{"compound": "CuCaGe2O6", "space_group": "P2_1/c", "method": "r2SCAN", "RMS atomic displacement (Ca, a axis, 298 K) [Å]": 0.089, "RMS atomic displacement (Ca, b axis, 298 K) [Å]": 0.086, "root mean square atomic displacement (Ca, ∥ c, 298 K) [Å]": 0.085, "RMS atomic displacement (Cu, a axis, 298 K) [Å]": 0.075, "RMS atomic displacement (Cu, b axis, 298 K) [Å]": 0.079, "root mean square atomic displacement (Cu, ∥ c, 298 K) [Å]": 0.078}
{"compound": "IrY2O6", "space_group": "P2_1/c", "method": "r2SCAN", "mean onsite force constant of the yttrium atoms [N/m]": 187, "mean onsite force constant of the iridium atoms [N/m]": 762, "mean onsite force constant of the oxygen atoms [N/m]": 203}
{"compound": "Mg3CrN4", "space_group": "Pmn21", "system": "at 600 K", "method": "r2SCAN", "median mean free path of heat carriers [nm]": 39, "median vg (heat carriers) [km/s]": 4.2, "median lifetime of heat-carrying phonons [ps]": 7.9}
{"compound": "MoCa6O8", "space_group": "I4/mmm", "method": "r2SCAN+U", "phonon cutoff frequency [cm^-1]": 609, "average phonon frequency [cm^-1]": 315, "Debye temperature from the mean phonon frequency [K]": 604, "maximum phonon gap [cm^-1]": 0, "zero-point vibrational energy (ZPVE) [meV per atom]": 58.5, "specific heat at constant volume at 298 K [kJ/(kg K)]": 0.657}
{"compound": "AgCuIn2S4", "space_group": "I-4", "method": "r2SCAN", "root mean square atomic displacement (S, ∥ c, 298 K) [Å]": 0.113, "root mean square atomic displacement (S, ⊥ c, 298 K) [Å]": 0.111}
{"compound": "LiAl(CN2)2", "space_group": "Pbcn", "method": "r2SCAN", "ε_inf": 3.48, "ionic dielectric constant": 6.46, "real part of the refractive index": 1.86, "birefringence": 0.528, "sub-bandgap reflectance": 0.091, "electronic polarisability [Å³ per formula unit]": 8.53}
{"compound": "InPdMg2", "space_group": "P4/mmm", "method": "r2SCAN", "ωp [eV]": 7.1, "RMS Fermi speed [×10⁶ m/s]": 1.22, "logarithmic moment ωln of the Eliashberg function [meV]": 12, "Allen–Dynes root-mean-square phonon frequency ω2 [meV]": 16, "λ⟨(ħω)²⟩ [meV²]": 69, "phonon energy at which the cumulative electron-phonon coupling λ(ω) reaches half its total [meV]": 11}
{"compound": "wolframite-type WMgO4", "method": "r2SCAN", "wavenumber of the most intense infrared band [cm^-1]": 569, "highest infrared intensity among the vibrational modes [km/mol]": 1258, "total integrated IR intensity [km/mol]": 5595, "highest polar longitudinal optical phonon frequency [cm^-1]": 924}
{"compound": "Te2O5", "space_group": "P2_1", "system": "at T = 600 K", "method": "r2SCAN", "median vg (heat carriers, lowest-κ direction) [km/s]": 1.4, "median heat-carrier lifetime in the least thermally conductive direction [ps]": 8.5}
{"compound": "Fe2CaSi4O12", "space_group": "C2", "system": "at T = 300 K", "method": "r2SCAN+U", "median mean free path of heat carriers [nm]": 34, "median vg (heat carriers) [km/s]": 3.9, "median lifetime of heat-carrying phonons [ps]": 7.6}
{"compound": "PtCrSnO6", "space_group": "P42nm", "method": "r2SCAN", "√⟨u²⟩ per Cartesian component for Pt at 298 K [Å]": 0.046, "√⟨u²⟩ per Cartesian component for Cr at 298 K [Å]": 0.054, "√⟨u²⟩ per Cartesian component for Sn at 298 K [Å]": 0.054, "√⟨u²⟩ per Cartesian component for O at 298 K [Å]": 0.071}
{"compound": "In4Te3", "space_group": "Pnnm", "method": "r2SCAN+SOC", "remark": "The undoped crystal's own electrons and holes change the coefficient by 10 μV/K or more up to 10¹⁸ per cm³ at 600 K and up to 10¹⁹ at 900 K, and the second set's often at heavier doping and lower temperature too. Those values, of which some even have their sign reversed, hang on the gap, and on giving electrons and holes the same relaxation time. r2SCAN usually makes a gap too narrow. HSE06 gives these bands a gap of 0.44 eV", "intrinsic S at room temperature (DOS scattering model) [μV K⁻¹]": -198, "intrinsic S at T = 600 K (DOS scattering model) [μV K⁻¹]": -70, "intrinsic S at T = 900 K (DOS scattering model) [μV K⁻¹]": -35}